crystal, space group, system, theory, remark, result
CaMn3O6, R3, -, PBEsol, -, elastic Debye temperature 570.2 K
Zr2SnS2Se4, P3m1, +1.2% uniaxial strain along [11-20], r2SCAN+D3(BJ), -, lowest optical phonon at the zone centre (negative if imaginary) 21.06 cm⁻¹
Mg2Zn3SSe4, R3m, "+1.6% biaxial strain in the (10-10) plane, other dimensions held", PBEsol, -, "energy relative to the unstrained cell 4.904 meV/atom; mean in-plane stress, positive in tension 2.055 GPa"
CsRbCa2As2, P4mm, on the lattice of CsRbCa2P2, HSE06, -, calculated band gap 2.19 eV
Lu3AlO, Pm-3m, -, MACE-MPA-0 (machine-learned potential), -, highest zone-centre vibration of the computed cell 290.3 cm⁻¹
SrGeSeO6, P312, -, LDA, -, mean electron mass 0.54 electron masses
tetragonal LaSeF, -, -, PBEsol, doubtful, static permittivity 17.8
Ba2TiSnO6, Fm-3m, -, DD-PBE0, -, calculated band gap 4.96 eV